4H-Ge(10-10) surface (slab thickness 6.9 Å, H-passivated) was studied in r2SCAN+D3(BJ) (remark: doubtful: it includes the strain energy of another functional's geometry), where its surface energy relative to the bulk and H2 molecules equals 0.402 J/m². Within PET-OMAD-S (machine-learned potential), the (11-20) surface of 2H-SiC (P63mc) (4.6 Å film, hydrogen-capped) is found to have a surface energy relative to the bulk and H2 molecules of -0.026 J/m².